First-principles data

compound & symmetry & functional & vibrational free energy at 50 K [meV per atom] & vibrational free energy at 100 K [meV per atom] & vibrational free energy at 200 K [meV per atom] & vibrational free energy at 298 K [meV per atom] & vibrational free energy at 600 K [meV per atom] & vibrational free energy at 1000 K [meV per atom] \\
\hline
Co$_3$Sb$_4$O$_6$F$_6$ & R3, rhombohedral & r2SCAN+U & 51 & 48 & 34 & 12 & -97 & -298 \\
hexagonal GeO$_2$ & - & r2SCAN meta-GGA & 79 & 78 & 68 & 52 & -30 & -193 \\
ZnCo$_2$F$_6$ & P$\bar{3}$1m, trigonal & r2SCAN+U & 50 & 48 & 37 & 17 & -84 & -275 \\
TiFe$_6$Ge$_6$ & P6/mmm, hexagonal & r2SCAN meta-GGA & 36 & 34 & 20 & -5 & -124 & -341 \\
KSrVO$_4$ & P2$_1$2$_1$2$_1$, orthorhombic & r2SCAN meta-GGA & 61 & 59 & 46 & 25 & -78 & -268 \\
Cs$_3$Tl$_2$Cl$_9$ & R$\bar{3}$c, rhombohedral & r2SCAN+rVV10 & 20 & 12 & -18 & -59 & -230 & -516 \\
K$_3$CrO$_4$ & Fmm2, orthorhombic & r2SCAN+U & 53 & 50 & 35 & 11 & -101 & -307 \\
MnGa$_2$Se$_4$ & I$\bar{4}$2m, tetragonal & r2SCAN meta-GGA & 28 & 24 & 2 & -30 & -172 & -420 \\
Fe8N & I4/mmm & r2SCAN meta-GGA & 48 & 47 & 36 & 15 & -87 & -280 \\
CdSc$_2$Se$_4$ & Fd$\bar{3}$m, cubic & r2SCAN+rVV10 & 28 & 23 & 2 & -31 & -174 & -423 \\
hexagonal BaAl2O4 & P63 & r2SCAN meta-GGA & 77 & 75 & 64 & 47 & -39 & -206 \\
Sr$_2$LaIrO$_6$ & R$\bar{3}$, rhombohedral & r2SCAN meta-GGA & 51 & 48 & 34 & 12 & -96 & -296 \\